Fe4 Rh3 Ru1 (space group Im-3m)
functional: r²SCAN
E_f: -0.18 eV per atom

Br1 H1 S1 (space group P21)
functional: rev-vdW-DF2
E_f: -0.05 eV per atom

NiTcI6 (space group P42/m)
functional: r²SCAN+rVV10
E_f: -0.22 eV per atom

Ge1 Se4 Zn2 (space group Fd-3m)
functional: r²SCAN
E_f: -0.39 eV per atom

HI (space group C2/c)
functional: r²SCAN+D4
E_f: 0.00 eV per atom

Sr2Sb2O2S3 (space group C2)
functional: r²SCAN
E_f: -1.71 eV per atom

Ge1 Li1 Zn1 (space group P-6m2)
functional: r²SCAN
E_f: -0.27 eV per atom

Co1 O6 Sb1 Sr2 (space group C2/m)
functional: r²SCAN+U
E_f: -2.29 eV per atom

As2 Ni1 Rb2 (space group Cmcm)
functional: r²SCAN
E_f: -0.50 eV per atom

Sc2C (space group P-3m1)
functional: GGA-PBE
E_f: -0.43 eV per atom

C1 La3 Mg1 (space group Pm-3m)
functional: r²SCAN
E_f: -0.13 eV per atom

Ag1 K1 S1 (space group P4/nmm)
functional: r²SCAN+rVV10
E_f: -0.77 eV per atom